Calculated properties

Within HSE06, rhombohedral ordered InAl₀.₅Ga₀.₅S₃ in R3, rhombohedral (remark: doubtful: it includes the strain energy of another functional's geometry) is found to have an E_mix (ref. InGaS₃ and InAlS₃, both R3c) of 1.549 meV per atom.